Within r2SCAN, Ca7CoZr12O32 (space group Cm) (remark: the magnetic order is undecided) is found to have a highest magnetic moment on any atom of 2.61 μB, a magnetisation μ0M of 0.05 T and an energy of the lowest non-ferromagnetic order relative to the ferromagnetic state of 0.0 meV per magnetic atom.